{"compound": "Al2Ca3Sb4", "space_group": "#15", "method": "r²SCAN with spin–orbit coupling", "VB spin splitting [meV]": 0.00, "valence-band spin-splitting coefficient α [eV Å]": 0.00, "spin splitting ΔCB [meV]": 0.00, "k-linear conduction-band spin-splitting coefficient [eV Å]": 0.00}